With GGA-PBE, we obtain for Al4AsPSb2 [Pm, No. 6] a formation energy of -0.32 eV per atom.

With r²SCAN, we obtain for CuAu-I ordered GaInAs2 (remark: without LO-TO splitting) a highest zone-center phonon frequency of 243 cm⁻¹.

With GGA-PBEsol, we obtain for Sr3PCl3 [Pm-3m] a static dielectric constant of 10.1.

Calculations on TaSiC2 [P3m1] with PET-MAD-S 1.6 (machine-learned potential) yield a shear modulus (Hill average) of 112.1 GPa, a Young's modulus (Hill average) of 285.2 GPa, an elastic constant C11 of 367.5 GPa, an elastic constant C12 of 90.31 GPa, an elastic constant C13 of 138.2 GPa and an elastic constant C33 of 422.0 GPa.

With GGA-PBE, we obtain for Ge5SiN8 [I-4] (+2.25% shear strain between [100] and [001]) a static dielectric constant of 11.7.

With BLYP+D3, we obtain for a two-dimensional structure of Al6TeSe3S2 (remark: doubtful) an electron affinity of 3.35 eV.

Calculations on NbVC2 [P4/mmm, No. 123] with WC yield a density of states within about 0.4 eV of the Fermi level of 0.512 states/eV per atom.

With SevenNet-0 (machine-learned potential), we obtain for CrTa5C3Si3 [Cm, No. 8] a volume of 13.6 Å³ per atom.